| compound | symmetry | functional | remark | ΔHf [eV atom⁻¹] | measured |
|---|---|---|---|---|---|
| Ba2InAlO5 | Imma | LAK | doubtful: it includes the strain energy of another functional's geometry | -2.88 | - |
| Cu3CdZn2O6 | P3m1 | DFT-r2SCAN | - | -0.96 | - |
| YScO2S | P4mm | SevenNet-l3i5+D3(BJ) (machine-learned potential) | - | -3.18 | - |
| ScPdZnSn | F-43m | r²SCAN+SOC | - | -0.56 | - |
| K2LuAlO4 | P2/m | DFT-r2SCAN | - | -2.70 | - |
| CaHg4S3Te2 | R3m | DFT-r2SCAN | - | -0.43 | - |
| Hf3Bi | Pm-3n | SCAN+rVV10 | - | -0.13 | - |
| HgSnSeTe | P3m1 | DFT (LDA) | doubtful: it includes the strain energy of another functional's geometry | -0.11 | - |
| TaHfS3Se | P3m1 | DFT (LDA) | doubtful: it includes the strain energy of another functional's geometry | -1.38 | - |
| Ba2AuN | R-3m | PET-MAD-S 1.6 (machine-learned potential) | - | -0.70 | - |
| Ba2LaTaO6 | C2/m | DFT (LDA) | - | -3.50 | - |
| Hg4Ag3 | I4/mmm | r²SCAN+SOC | doubtful: it includes the strain energy of another functional's geometry | 0.03 | Hg4Ag3 (phase not stated): formation enthalpy -0.7 kcal/mol |
| KTlH2Br4 | I422 | DFT-HSE06 | - | -0.89 | - |
| TaNbAs2P2 | Cm | AM05 | doubtful: it includes the strain energy of another functional's geometry | -0.64 | - |
| SrAuP | P-6m2 | DFT-r2SCAN | - | -1.05 | - |
| Cd3Hg3Se5Te | P3m1 | PET-OMat-S (machine-learned potential) | - | -0.39 | - |
| BaSr3Cu2O4Se2 | I4mm | DFT-r2SCAN | - | -2.06 | - |
| mercury(II) metavanadate | C2/m | r²SCAN+rVV10 | - | -2.09 | - |
| Cs2KIrH6 | Fm-3m | DFT-PBEsol | - | -0.39 | - |
| CaRu2Sb2 | I4/mmm | MS-PBEl | - | -0.41 | - |
| YZrLi2 | Fm-3m | WC | - | 0.33 | - |
| CdHg4S3Te2 | Cm | DFT-PBEsol | - | -0.21 | - |
| Sr3Al2O6 | I4/mmm | DFT (LDA) | doubtful: it includes the strain energy of another functional's geometry | -3.29 | Sr3Al2O6 (Pa-3): formation enthalpy -844.79 kcal/mol (298 K) |
| AuIn2 | Fm-3m | rSCAN | - | -0.30 | formation enthalpy -18 kcal/mol, or -0.26 eV/atom (298.15 K) |
| In2SnS | R-3m | PET-MAD-S 1.6 (machine-learned potential) | - | -0.19 | - |
| MgCd2O3 | Cc | DFT-r2SCAN | - | -1.72 | - |
| CsNbF6 | R-3m | DFT-HSE06 | - | -3.30 | - |
| InSnTe3 | P-31m | SCAN | doubtful: it includes the strain energy of another functional's geometry | -0.20 | - |
| Ca3CdF8 | Pm-3m | BEEF-vdW | - | -3.64 | - |
| Ca2Zn2SeS3 | C2 | PET-OMAD-S (machine-learned potential) | - | -1.30 | - |
| rock-salt RaSe | Fm-3m | PET-MAD-S 1.6+D3(BJ) (machine-learned potential) | - | -2.13 | - |
| dimanganese phosphide | P4/nmm | DFT-r2SCAN | not the ground state; doubtful | -0.51 | - |